At the PBEsol level, RhBiS2 (R-3m) shows an average DOS within approximately ±0.4 eV of the Fermi level of 0.256 states/eV per atom.
According to r2SCAN, the point defect As_Rh in WRh₃ (P6₃/mmc, hexagonal) (1 out of 18) has a lattice parameter a of 5.476 Å, a c-axis length of 4.376 Å, an average nearest-neighbor distance at the 12-coordinate dopant site of 2.737 Å and a relative change in mean atomic volume of 0.632 %.
According to r²SCAN+D3(BJ), the point defect Br_Se in skippenite (Bi₂Se₂Te) (1 out of 14) (remark: doubtful) has a ΔE_sub of -0.1 eV.
According to HSE06, the (100) surface of Mg2AuGaSe4 (I-42m) (5.9 Å film) has an E_vac − E_VBM of 6.5 eV.
At the r2SCAN level, a (101̄0)-oriented Ni₆Zn₂Ge surface (P6̄2m, hexagonal) (17.6 Å thick film) shows an average DOS within approximately ±0.2 eV of the Fermi level of 0.766 states/eV per atom.
At the PBEsol level, a (112̄0)-oriented Ba₄CaTe₅ surface (R3̄m, rhombohedral) (4.8 Å thick film) shows an E_vac − E_VBM of 4.5 eV.
At the r2SCAN level, the point defect Lu_La in La₃YO₆ (R3̄, rhombohedral) (1 out of 12) shows a lattice parameter a of 10.09 Å, a c-axis length of 11.72 Å, an average nearest-neighbor distance at the 6-coordinate dopant site of 2.298 Å and a relative change in mean atomic volume of -1.695 %.
When SnO2 (P42/mnm) is measured, the electron mass is 0.3 m_e (density-of-states). At the PBEsol level, tin dioxide (P6₃/mmc, hexagonal) shows an average electron effective mass of 0.25 m₀.